{"formula": "TaNbAsP", "sg": "Imm2, No. 44", "xc": "GGA-PBEsol", "density of states N(E) averaged over approximately E_F ± 0.2 eV [states/eV per atom]": 0.148}
{"formula": "HfSi2CGe2", "sg": "P3m1", "xc": "revTPSS", "density of states N(E) averaged over approximately E_F ± 0.2 eV [states/eV per atom]": 0.416}
{"formula": "CuSn2", "sg": "Cmmm", "case": "on the lattice of CuIn2", "xc": "GGA-PBEsol", "density of states N(E) averaged over approximately E_F ± 0.2 eV [states/eV per atom]": 0.393}
{"formula": "BaPd2P2", "sg": "P4/mmm, No. 123", "xc": "r²SCAN", "density of states N(E) averaged over approximately E_F ± 0.2 eV [states/eV per atom]": 0.257}